Relaxed structures from a DFT study of these cases:
- an O vacancy with added 2 F near the interface of SiO2 on Si0.75Ge0.25(001) strained to Si
- an O vacancy near the interface of SiO2 on Si0.75Ge0.25(001) strained to Si

They can include metastable forms and reference structures, such as a clean host or a free molecule. Learned potentials proposed many of the starting structures, and made any amorphous part.

A periodic cell (F2Ge20H6O68Si113, charge +2), relaxed in r2SCAN:
209
Lattice="10.8886 0 0 0 10.8886 0 0.5327 0.1803 30.2467" pbc="T T T"
O 2.812 8.211 0.145
O 8.322 2.717 0.248
Si 4.415 4.125 0.629
Si 1.655 7.117 0.586
Si 3.939 9.332 0.604
Si 1.276 1.301 0.703
Si 9.142 9.111 0.742
Si 7.251 1.568 0.76
Si 9.431 3.79 0.834
Si 7.447 7.389 0.751
Si 2.812 5.426 1.831
Si 2.825 0.053 1.95
Si 5.573 8.214 1.931
Si 8.306 5.535 1.962
Si 0.092 8.213 1.963
Si 5.681 2.774 2.051
Si 8.292 10.857 2.096
Si 0.038 2.621 2.175
Si 4.203 1.415 3.312
Si 1.49 4.088 3.304
Si 4.191 6.788 3.25
Si 1.465 9.573 3.33
Si 6.987 4.162 3.396
Si 9.685 6.818 3.364
Si 6.84 9.562 3.397
Si 9.606 1.292 3.52
Si 2.855 8.187 4.643
Si 2.858 2.77 4.693
Ge 0.12 5.421 4.744
Ge 5.511 5.454 4.739
Si 8.28 8.196 4.698
Ge 5.49 0.031 4.775
Si 8.297 2.769 4.777
Ge 0.117 10.832 4.837
Ge 1.507 1.415 6.147
Si 4.158 4.084 6.148
Ge 1.504 6.852 6.11
Ge 6.922 6.852 6.134
Si 4.136 9.514 6.132
Ge 6.906 1.419 6.162
Si 9.643 4.08 6.174
Si 9.591 9.488 6.175
Si 5.513 2.756 7.538
Si 8.274 5.445 7.516
Si 2.825 5.458 7.518
Si 5.521 8.204 7.518
Si 10.973 8.162 7.522
Si 2.826 10.885 7.528
Si 8.266 10.891 7.527
Si 10.995 2.746 7.55
Si 4.17 1.377 8.885
Si 9.609 1.383 8.887
Si 1.473 4.103 8.9
Si 6.903 4.094 8.877
Si 4.161 6.834 8.877
Si 9.607 6.817 8.884
Si 1.45 9.524 8.871
Si 6.898 9.54 8.888
Si 8.248 2.743 10.25
Si 8.253 8.177 10.244
Si 2.86 2.766 10.252
Ge 10.941 5.433 10.286
Ge 5.521 5.452 10.263
Si 2.816 8.197 10.25
Ge 5.519 10.895 10.288
Ge 10.951 10.865 10.266
Ge 1.491 1.397 11.624
Ge 6.898 1.411 11.714
Si 4.194 4.082 11.692
Si 9.534 4.088 11.67
Ge 1.458 6.838 11.676
Ge 6.888 6.84 11.693
Si 4.164 9.506 11.671
Si 9.558 9.514 11.654
Si 10.932 2.727 12.95
Si 2.865 5.46 13.037
Si 10.896 8.175 13.028
Si 2.855 10.907 13.019
Si 5.554 2.802 13.146
Si 8.179 5.411 13.098
Si 5.508 8.194 13.093
Si 8.216 10.838 13.059
Si 9.602 1.358 14.316
Si 1.407 4.104 14.271
Si 1.433 9.55 14.293
Si 9.502 6.829 14.387
Si 4.279 1.313 14.455
Si 4.168 6.822 14.462
Si 6.854 9.534 14.49
Si 6.89 4.112 14.63
Si 2.553 2.456 15.492
Si 11.027 10.934 15.614
Ge 10.915 5.459 15.674
Si 2.773 8.272 15.682
Si 8.381 2.669 15.834
Si 8.23 8.174 15.829
Ge 5.428 5.494 16.041
Ge 5.59 10.931 16.016
O 1.319 1.345 16.228
Si 1.508 6.768 16.91
Si 10.082 3.768 17.084
Si 9.532 9.716 17.084
O 2.69 2.986 17.213
F 2.612 5.581 17.178
Si 3.925 9.633 17.162
Si 7.391 1.11 17.291
Ge 6.816 7.077 17.508
Si 0.989 2.346 17.583
Si 4.061 4.142 17.618
O 8.465 10.819 17.609
H 2.972 10.565 17.836
O 5.304 3.166 17.981
O 1.032 7.128 18.407
O 10.091 8.979 18.42
H 9.749 4.131 18.468
Si 5.306 8.537 18.65
O 0.673 1.354 18.79
O 7.21 1.784 18.768
Si 6.471 3.173 19.138
O 7.512 4.423 19.069
F 3.632 4.654 19.055
O 9.503 6.454 19.166
Si 10.607 7.647 19.203
Si 7.94 5.984 19.385
O 5.974 9.823 19.429
O 4.719 7.526 19.794
Si 11.065 1.235 20.383
O 9.462 1.146 20.635
O 5.784 3.176 20.571
O 11.075 8.094 20.671
Si 5.711 10.41 20.934
O 0.811 10.727 20.906
O 4.726 0.798 20.957
O 0.711 2.612 20.985
O 7.711 6.25 20.963
O 3.261 2.91 21.316
Si 4.577 7.685 21.418
Si 4.741 2.331 21.488
O 7.131 10.904 21.483
Si 11.01 9.419 21.613
O 1.638 4.98 21.66
Si 8.68 0.27 21.792
O 3.054 7.306 21.784
O 5 9.215 21.773
O 9.436 9.73 21.836
Si 1.817 3.369 21.892
O 5.536 6.679 22.22
Si 7.02 6.091 22.438
Si 2.364 6.087 22.603
O 6.997 4.535 22.884
O 5.289 2.479 22.994
O 0.852 9.152 23.009
O 8.783 1.01 23.211
O 1.529 2.869 23.387
O 3.513 5.244 23.367
O 7.744 6.965 23.582
O 1.365 6.688 23.707
Si 6.242 3.473 23.862
H 1.952 3.286 24.148
Si 0.691 8.069 24.21
O 10.035 7.768 24.466
Si 8.158 1.196 24.696
O 7.264 2.547 24.69
O 5.354 4.316 24.913
Si 3.954 5.114 24.913
Si 8.61 7.218 24.935
O 7.266 10.776 25.092
O 1.372 8.638 25.533
O 2.76 4.23 25.568
O 4.105 6.576 25.562
O 9.399 1.42 25.701
O 8.745 5.804 25.726
O 7.976 8.353 25.906
O 5.466 8.848 25.934
Si 6.919 9.564 26.131
H 2.844 10.619 26.102
O 0.783 2.71 26.4
Si 4.581 7.681 26.654
Si 2.169 9.454 26.683
Si 10.18 2.234 26.856
Si 2.056 3.579 26.873
O 9.352 3.594 27.189
Si 8.983 5.178 27.205
O 3.279 8.411 27.283
O 3.14 2.619 27.579
O 6.954 10.218 27.619
O 5.291 4.184 27.657
O 5.439 6.866 27.77
O 1.119 9.964 27.807
O 1.663 4.788 27.859
O 10.204 6.02 27.891
O 5.405 1.475 27.967
O 10.354 1.19 28.089
O 7.623 5.366 28.052
Si 4.59 2.839 28.252
Si 6.043 5.468 28.333
Si 6.174 0.247 28.703
Si 0.585 5.548 28.786
Si 11.027 10.778 28.801
O 9.916 9.759 29.413
O 1.363 6.769 29.507
O 5.116 10.202 29.509
H 7.7 7.337 29.562
O 7.233 0.929 29.71
O 4.433 3.13 29.841
O 10.904 4.489 29.858
O 5.785 5.382 29.942
H 2.335 2.438 29.972
O 0.946 0.368 30.115

A periodic cell (F2Ge20H6O68Si113), relaxed in r2SCAN:
209
Lattice="10.8886 0 0 0 10.8886 0 0.5327 0.1803 30.2467" pbc="T T T"
O 2.823 8.199 0.15
O 8.336 2.713 0.244
Si 4.409 4.118 0.637
Si 1.664 7.105 0.592
Si 3.942 9.322 0.627
Si 1.289 1.282 0.706
Si 7.46 7.38 0.75
Si 9.149 9.105 0.74
Si 7.258 1.571 0.759
Si 9.452 3.782 0.832
Si 2.819 5.419 1.842
Si 5.59 8.205 1.934
Si 2.835 0.043 1.964
Si 5.691 2.774 2.049
Si 8.331 5.528 1.957
Si 0.103 8.207 1.959
Si 8.299 10.852 2.087
Si 0.058 2.612 2.172
Si 4.224 1.406 3.317
Si 1.51 4.074 3.313
Si 4.214 6.778 3.251
Si 1.479 9.557 3.334
Si 7.012 4.155 3.387
Si 9.709 6.808 3.366
Si 6.86 9.553 3.399
Si 9.624 1.279 3.51
Si 2.88 8.175 4.642
Si 2.886 2.762 4.701
Ge 5.546 5.449 4.732
Si 8.306 8.189 4.7
Si 8.322 2.759 4.767
Ge 0.148 5.414 4.75
Ge 0.135 10.823 4.832
Ge 5.517 10.913 4.779
Ge 1.53 1.397 6.141
Si 4.205 4.078 6.142
Ge 1.546 6.838 6.116
Ge 6.955 6.842 6.135
Si 4.163 9.502 6.129
Ge 6.941 1.413 6.16
Si 9.672 4.061 6.168
Si 9.62 9.478 6.178
Si 0.136 2.728 7.545
Si 5.56 2.756 7.536
Si 2.884 5.449 7.518
Si 8.312 5.429 7.51
Si 5.553 8.196 7.515
Si 11.015 8.156 7.518
Si 2.855 10.874 7.521
Si 8.303 10.89 7.527
Si 4.201 1.377 8.86
Si 9.644 1.371 8.902
Si 1.534 4.072 8.87
Si 6.958 4.082 8.888
Si 4.212 6.83 8.893
Si 9.663 6.791 8.867
Si 1.486 9.517 8.877
Si 6.928 9.541 8.875
Si 2.896 2.74 10.249
Ge 11.029 5.406 10.246
Si 8.306 8.169 10.197
Si 8.305 2.741 10.282
Ge 5.576 5.437 10.274
Si 2.86 8.199 10.259
Ge 5.54 10.907 10.261
Ge 11 10.864 10.282
Si 9.6 9.476 11.632
Ge 1.549 1.373 11.656
Ge 6.895 1.415 11.704
Si 4.229 4.06 11.681
Si 9.686 4.061 11.667
Ge 1.521 6.799 11.664
Ge 6.981 6.839 11.663
Si 4.18 9.556 11.668
Si 11.052 2.712 13.029
Si 8.371 5.45 13.024
Si 10.946 8.117 13
Si 5.564 8.222 12.995
Si 8.229 10.814 12.984
Si 2.917 5.429 13.051
Si 2.873 10.902 13.104
Si 5.536 2.783 13.163
Si 9.638 1.268 14.234
Si 1.436 9.446 14.301
Si 1.534 4.087 14.392
Si 7.047 4.16 14.424
Si 4.264 6.871 14.372
Si 6.882 9.514 14.431
Si 9.632 6.817 14.469
Si 4.152 1.402 14.559
Si 10.917 10.748 15.596
Si 8.397 2.634 15.654
Si 2.82 8.172 15.682
Ge 11.046 5.418 15.789
Ge 5.82 5.773 15.804
Si 8.27 8.211 15.815
Si 2.926 2.972 15.947
Ge 5.592 10.905 15.903
O 1.057 0.918 16.319
F 5.729 2.837 16.401
Si 4.73 4.063 16.869
Si 10.04 3.629 16.962
Si 1.704 6.662 17.071
Si 3.971 9.605 17.094
Si 9.419 9.757 17.103
Si 7.319 1.179 17.166
Si 0.758 2.029 17.466
O 2.242 2.704 17.462
Ge 6.941 7.167 17.53
O 8.388 10.913 17.645
F 2.852 5.688 17.664
H 3.03 10.532 17.787
H 9.576 4.029 18.299
O 1.05 7.31 18.403
O 6.912 1.993 18.537
O 5.083 4.01 18.461
O 9.931 8.998 18.467
Si 5.332 8.56 18.63
O 11.174 1.214 18.779
Si 6.39 3.375 19.204
O 9.594 6.434 19.232
Si 10.598 7.715 19.2
O 7.6 4.461 19.262
Si 8.018 6.03 19.432
O 5.915 9.857 19.476
O 4.736 7.533 19.772
Si 10.915 1.251 20.371
O 9.329 1.197 20.745
O 5.889 3.064 20.69
O 11.044 8.162 20.687
O 0.681 2.621 20.89
O 7.749 6.373 21.011
Si 5.636 10.405 20.982
O 0.706 10.799 20.994
O 4.636 0.78 21.074
O 3.273 2.983 21.259
Si 4.552 7.665 21.382
Si 4.717 2.336 21.52
O 1.592 4.978 21.628
Si 10.942 9.463 21.645
O 7.04 10.889 21.589
O 3.023 7.283 21.738
Si 1.789 3.36 21.795
O 4.943 9.185 21.804
Si 8.591 0.272 21.865
O 9.363 9.738 21.907
O 5.497 6.65 22.201
Si 7.002 6.121 22.434
Si 2.318 6.082 22.561
O 6.992 4.558 22.886
O 0.801 9.178 23.039
O 5.19 2.538 23.059
O 8.721 1.004 23.291
O 1.517 2.835 23.296
O 3.462 5.257 23.356
O 7.66 6.986 23.635
O 1.319 6.691 23.668
Si 6.203 3.521 23.864
H 1.978 3.235 24.042
Si 0.651 8.062 24.196
O 9.995 7.759 24.465
Si 8.082 1.227 24.749
O 7.202 2.586 24.722
O 5.347 4.409 24.914
Si 3.913 5.14 24.893
Si 8.568 7.234 24.949
O 7.181 10.813 25.151
O 2.752 4.208 25.547
O 1.331 8.586 25.547
O 4.017 6.598 25.568
O 9.316 1.44 25.771
O 8.725 5.827 25.754
O 7.96 8.382 25.926
O 5.437 8.84 25.949
H 2.795 10.594 26.039
Si 6.88 9.57 26.157
O 0.753 2.703 26.391
Si 4.534 7.682 26.657
Si 2.129 9.445 26.661
Si 2.03 3.58 26.848
Si 10.153 2.25 26.884
O 9.354 3.625 27.224
Si 8.965 5.203 27.229
O 3.248 8.434 27.296
O 3.107 2.63 27.585
O 5.276 4.171 27.656
O 6.923 10.2 27.654
O 1.625 4.807 27.807
O 5.393 6.851 27.763
O 1.091 9.988 27.779
O 10.174 6.048 27.933
O 5.367 1.465 27.969
O 10.351 1.216 28.122
O 7.594 5.375 28.06
Si 4.561 2.835 28.254
Si 6.012 5.463 28.331
Si 6.152 0.253 28.72
Si 0.579 5.551 28.784
Si 11.02 10.786 28.806
O 9.912 9.759 29.407
O 1.381 6.755 29.504
O 5.102 10.215 29.535
H 7.71 7.331 29.561
O 7.222 0.956 29.697
O 4.418 3.128 29.843
O 10.927 4.469 29.847
O 5.76 5.381 29.938
H 2.341 2.403 29.958
O 0.957 0.345 30.118

A periodic cell (F2Ge20H6O68Si113, charge +1, net moment 1 μB), relaxed in r2SCAN:
209
Lattice="10.8886 0 0 0 10.8886 0 0.5327 0.1803 30.2467" pbc="T T T"
O 2.805 8.204 0.164
O 8.322 2.711 0.254
Si 4.394 4.114 0.62
Si 1.649 7.103 0.587
Si 3.925 9.327 0.627
Si 1.27 1.279 0.696
Si 7.438 7.38 0.748
Si 9.13 9.107 0.732
Si 7.242 1.567 0.752
Si 9.44 3.784 0.826
Si 2.809 5.419 1.848
Si 5.573 8.209 1.943
Si 2.815 0.048 1.972
Si 5.669 2.771 2.05
Si 8.309 5.529 1.961
Si 0.082 8.209 1.963
Si 8.286 10.852 2.095
Si 0.047 2.614 2.174
Si 4.205 1.41 3.321
Si 1.494 4.079 3.314
Si 4.194 6.784 3.254
Si 1.457 9.561 3.332
Si 6.987 4.156 3.385
Si 9.687 6.812 3.367
Si 6.844 9.557 3.405
Si 9.606 1.288 3.509
Si 2.868 2.767 4.717
Ge 5.527 5.458 4.746
Si 2.858 8.183 4.659
Si 8.288 8.192 4.716
Ge 5.5 0.032 4.791
Si 8.299 2.767 4.782
Ge 0.129 5.421 4.759
Ge 0.116 10.828 4.843
Ge 1.518 6.846 6.125
Ge 6.934 6.846 6.147
Si 4.144 9.513 6.138
Ge 1.509 1.402 6.15
Ge 6.92 1.419 6.174
Si 4.185 4.088 6.154
Si 9.652 4.072 6.175
Si 9.603 9.485 6.188
Si 8.294 5.438 7.536
Si 2.854 5.46 7.539
Si 5.531 8.205 7.535
Si 10.996 8.166 7.548
Si 2.838 10.885 7.547
Si 8.285 10.895 7.55
Si 11.003 2.737 7.564
Si 5.542 2.769 7.565
Si 4.178 1.394 8.885
Si 9.627 1.379 8.916
Si 1.504 4.085 8.889
Si 6.943 4.093 8.915
Si 4.184 6.842 8.904
Si 9.638 6.803 8.892
Si 1.47 9.529 8.9
Si 6.907 9.547 8.892
Si 8.275 8.177 10.236
Si 8.291 2.742 10.316
Si 2.872 2.766 10.284
Ge 10.993 5.411 10.285
Ge 5.545 5.452 10.297
Si 2.845 8.213 10.295
Ge 5.527 10.921 10.289
Ge 10.988 10.884 10.314
Si 9.576 9.499 11.648
Ge 1.526 1.407 11.689
Ge 6.878 1.426 11.738
Si 4.21 4.082 11.717
Si 9.656 4.057 11.714
Ge 1.505 6.8 11.679
Ge 6.931 6.851 11.696
Si 4.172 9.577 11.698
Si 10.92 8.125 12.994
Si 8.218 10.835 13.03
Si 11.05 2.74 13.106
Si 8.269 5.406 13.053
Si 2.903 5.454 13.095
Si 5.545 8.254 13.058
Si 2.883 10.956 13.126
Si 5.517 2.794 13.208
Si 1.425 9.495 14.243
Si 9.595 1.314 14.293
Si 9.56 6.796 14.392
Si 4.231 6.904 14.425
Si 1.58 4.093 14.469
Si 6.951 4.152 14.541
Si 6.871 9.554 14.495
Si 4.171 1.441 14.629
Si 10.924 10.756 15.571
Ge 10.951 5.438 15.72
Si 2.78 8.273 15.671
Si 8.336 2.648 15.76
Si 8.26 8.155 15.793
Ge 5.716 5.754 15.904
Ge 5.591 10.963 16.005
Si 3.035 3.004 16.07
O 1.07 0.894 16.323
Si 1.554 6.762 16.943
Si 10.064 3.641 16.97
Si 9.496 9.639 17.039
Si 3.967 9.619 17.146
F 2.675 5.654 17.246
Si 7.408 1.099 17.28
Si 4.594 4.27 17.257
Si 0.769 2.009 17.465
O 2.268 2.642 17.521
Ge 6.971 7.127 17.538
O 8.43 10.756 17.539
O 5.838 3.296 17.698
H 3.049 10.52 17.899
H 9.711 4.059 18.333
O 1.097 7.232 18.419
O 10.014 8.931 18.419
Si 5.374 8.536 18.631
F 4.194 4.764 18.729
O 11.11 1.214 18.76
O 7.354 1.74 18.797
Si 6.67 3.178 19.092
Si 10.65 7.67 19.212
O 7.721 4.402 19.277
O 9.628 6.408 19.256
Si 8.059 5.988 19.434
O 5.992 9.829 19.455
O 4.757 7.533 19.772
Si 10.895 1.258 20.364
O 5.751 3.145 20.396
O 11.098 8.152 20.682
O 9.327 1.205 20.786
O 0.656 2.642 20.847
O 4.664 0.806 20.909
Si 5.652 10.42 20.937
O 7.725 6.382 20.98
O 0.702 10.804 20.97
O 3.234 2.978 21.182
Si 4.702 2.367 21.345
Si 4.548 7.694 21.377
O 1.579 4.997 21.598
Si 10.946 9.463 21.62
O 7.029 10.904 21.607
Si 1.77 3.376 21.749
O 3.021 7.301 21.722
O 4.91 9.232 21.762
O 9.352 9.697 21.827
Si 8.592 0.238 21.866
O 5.502 6.71 22.225
Si 6.998 6.144 22.416
Si 2.307 6.098 22.533
O 6.985 4.574 22.832
O 5.246 2.551 22.86
O 0.775 9.203 23.034
O 1.507 2.843 23.249
O 8.765 0.898 23.322
O 3.446 5.264 23.327
O 1.311 6.711 23.642
O 7.688 6.982 23.617
Si 6.196 3.499 23.765
H 1.953 3.249 24
Si 0.648 8.079 24.185
O 10.001 7.769 24.494
O 7.189 2.552 24.616
Si 8.068 1.199 24.736
O 5.309 4.324 24.843
Si 3.905 5.111 24.856
Si 8.57 7.234 24.947
O 7.146 10.81 25.165
O 2.727 4.205 25.522
O 1.348 8.608 25.524
O 4.048 6.553 25.561
O 9.269 1.45 25.789
O 8.717 5.826 25.754
O 7.941 8.373 25.923
O 5.417 8.827 25.948
H 2.821 10.594 26.09
Si 6.858 9.557 26.156
O 0.736 2.694 26.378
Si 4.526 7.655 26.647
Si 2.135 9.434 26.666
Si 2.014 3.575 26.824
Si 10.137 2.249 26.88
O 9.355 3.63 27.241
Si 8.959 5.206 27.228
O 3.233 8.391 27.292
O 3.098 2.633 27.565
O 5.277 4.167 27.645
O 6.901 10.179 27.662
O 1.609 4.795 27.799
O 5.388 6.847 27.77
O 1.088 9.963 27.79
O 10.165 6.055 27.938
O 5.357 1.463 27.968
O 10.35 1.21 28.118
O 7.593 5.374 28.07
Si 4.55 2.836 28.236
Si 6.009 5.458 28.324
Si 6.137 0.248 28.713
Si 0.571 5.547 28.773
Si 11.013 10.778 28.796
O 9.897 9.759 29.407
O 1.378 6.746 29.503
O 5.082 10.224 29.544
H 7.681 7.331 29.562
O 7.208 0.948 29.699
O 4.396 3.131 29.829
H 2.323 2.4 29.95
O 10.917 4.476 29.852
O 5.753 5.374 29.936
O 0.94 0.335 30.122

A periodic cell (F2Ge20H6O68Si113, charge +2), relaxed in r2SCAN:
209
Lattice="10.8886 0 0 0 10.8886 0 0.5327 0.1803 30.2467" pbc="T T T"
O 8.341 2.71 0.246
O 2.819 8.205 0.156
Si 4.409 4.113 0.592
Si 1.662 7.104 0.561
Si 3.942 9.329 0.604
Si 1.282 1.273 0.669
Si 7.257 1.566 0.727
Si 7.449 7.374 0.723
Si 9.14 9.104 0.704
Si 9.461 3.784 0.804
Si 2.825 5.419 1.833
Si 8.322 5.528 1.946
Si 0.093 8.21 1.947
Si 5.588 8.207 1.926
Si 2.829 0.049 1.956
Si 5.682 2.771 2.033
Si 8.302 10.849 2.08
Si 0.069 2.614 2.157
Si 4.207 6.785 3.232
Si 4.219 1.409 3.3
Si 1.511 4.08 3.296
Si 9.7 6.812 3.347
Si 1.471 9.561 3.309
Si 6.999 4.155 3.362
Si 6.859 9.556 3.385
Si 9.622 1.291 3.484
Si 2.872 8.182 4.649
Si 2.882 2.766 4.707
Ge 0.144 5.422 4.745
Ge 5.541 5.46 4.733
Si 8.303 8.191 4.707
Ge 5.514 0.033 4.777
Si 8.312 2.767 4.771
Ge 0.13 10.828 4.829
Ge 1.522 1.4 6.133
Si 4.201 4.09 6.135
Ge 1.531 6.844 6.11
Ge 6.948 6.844 6.132
Si 4.16 9.514 6.12
Ge 6.934 1.416 6.157
Si 9.668 4.073 6.157
Si 9.619 9.486 6.172
Si 8.309 5.437 7.529
Si 2.869 5.459 7.533
Si 5.543 8.205 7.528
Si 11.012 8.166 7.542
Si 2.853 10.884 7.54
Si 8.298 10.894 7.543
Si 11.017 2.736 7.556
Si 5.556 2.77 7.556
Si 4.192 1.395 8.871
Si 9.641 1.379 8.903
Si 1.52 4.083 8.877
Si 6.958 4.092 8.903
Si 4.199 6.841 8.893
Si 9.652 6.803 8.88
Si 1.487 9.528 8.89
Si 6.921 9.545 8.88
Si 8.288 8.174 10.234
Si 8.305 2.74 10.314
Si 2.887 2.764 10.283
Ge 11.009 5.412 10.282
Ge 5.561 5.452 10.294
Si 2.86 8.21 10.296
Ge 5.542 10.922 10.284
Ge 11.004 10.884 10.309
Si 9.592 9.498 11.639
Ge 1.541 1.404 11.681
Ge 6.891 1.426 11.731
Si 4.227 4.081 11.71
Si 9.672 4.056 11.706
Ge 1.521 6.796 11.674
Ge 6.946 6.849 11.691
Si 4.189 9.576 11.69
Si 10.934 8.123 12.994
Si 8.233 10.834 13.028
Si 11.066 2.739 13.108
Si 8.284 5.403 13.056
Si 2.92 5.451 13.099
Si 5.561 8.254 13.063
Si 2.898 10.954 13.128
Si 5.532 2.793 13.21
Si 1.442 9.491 14.238
Si 9.608 1.313 14.287
Si 9.576 6.793 14.391
Si 4.248 6.901 14.425
Si 1.597 4.088 14.468
Si 6.967 4.149 14.542
Si 6.891 9.554 14.493
Si 4.187 1.438 14.624
Si 10.941 10.755 15.569
Ge 10.968 5.435 15.724
Si 2.796 8.272 15.674
Si 8.355 2.645 15.765
Si 8.278 8.152 15.797
Ge 5.734 5.753 15.91
Ge 5.61 10.963 16.008
Si 3.054 3.001 16.077
O 1.085 0.906 16.301
Si 1.573 6.759 16.949
Si 10.082 3.64 16.975
Si 9.519 9.636 17.044
Si 3.983 9.621 17.143
F 2.697 5.649 17.228
Si 7.427 1.096 17.286
Si 4.615 4.265 17.265
Si 0.785 2.002 17.465
O 2.284 2.637 17.52
Ge 6.991 7.125 17.541
O 8.445 10.75 17.533
O 5.861 3.294 17.698
H 3.062 10.524 17.89
H 9.731 4.059 18.338
O 1.121 7.223 18.424
O 10.043 8.927 18.415
Si 5.391 8.539 18.631
O 11.123 1.19 18.744
F 4.208 4.762 18.73
O 7.376 1.737 18.797
Si 6.691 3.176 19.097
O 9.648 6.407 19.247
Si 10.674 7.667 19.218
O 7.742 4.4 19.27
Si 8.082 5.984 19.439
O 6.006 9.834 19.446
O 4.769 7.532 19.76
Si 10.917 1.25 20.354
O 5.771 3.142 20.396
O 11.116 8.15 20.684
O 9.35 1.201 20.776
O 0.684 2.64 20.808
O 4.684 0.804 20.907
Si 5.671 10.418 20.935
O 7.747 6.382 20.978
O 0.727 10.801 20.963
O 3.255 2.979 21.175
Si 4.72 2.365 21.346
Si 4.561 7.689 21.369
O 1.594 4.996 21.578
Si 10.971 9.464 21.624
O 7.052 10.899 21.595
Si 1.785 3.375 21.729
O 3.033 7.3 21.71
O 4.932 9.224 21.753
O 9.378 9.701 21.832
Si 8.614 0.239 21.861
O 5.514 6.697 22.205
Si 7.011 6.139 22.411
Si 2.32 6.093 22.519
O 7.006 4.569 22.823
O 5.264 2.548 22.86
O 0.804 9.202 23.035
O 1.506 2.838 23.224
O 8.778 0.912 23.312
O 3.46 5.258 23.31
O 1.326 6.703 23.631
O 7.687 6.983 23.613
Si 6.215 3.499 23.762
H 1.956 3.235 23.977
Si 0.662 8.069 24.177
O 10.011 7.763 24.467
O 7.204 2.556 24.62
Si 8.081 1.202 24.727
O 5.328 4.333 24.833
Si 3.919 5.112 24.839
Si 8.584 7.233 24.933
O 7.162 10.809 25.151
O 2.747 4.201 25.507
O 4.056 6.555 25.545
O 1.348 8.587 25.529
O 8.732 5.824 25.741
O 9.282 1.443 25.786
O 7.962 8.372 25.915
O 5.435 8.824 25.929
Si 6.876 9.553 26.137
H 2.821 10.588 26.056
O 0.75 2.692 26.36
Si 4.54 7.657 26.627
Si 2.147 9.429 26.648
Si 2.027 3.573 26.803
Si 10.152 2.249 26.866
O 9.373 3.63 27.235
Si 8.972 5.204 27.212
O 3.253 8.398 27.28
O 3.106 2.63 27.555
O 5.287 4.167 27.632
O 6.916 10.175 27.647
O 1.623 4.793 27.78
O 5.401 6.848 27.754
O 1.112 9.965 27.785
O 10.174 6.056 27.93
O 5.372 1.464 27.952
O 10.371 1.216 28.112
O 7.607 5.371 28.058
Si 4.56 2.834 28.215
Si 6.022 5.46 28.301
Si 6.153 0.247 28.688
Si 0.586 5.547 28.749
Si 11.029 10.778 28.777
O 9.907 9.757 29.385
O 1.394 6.747 29.484
H 7.689 7.322 29.54
O 5.098 10.229 29.53
O 7.223 0.946 29.682
O 4.407 3.127 29.814
O 10.941 4.481 29.843
H 2.333 2.387 29.916
O 5.766 5.376 29.918
O 0.941 0.324 30.122
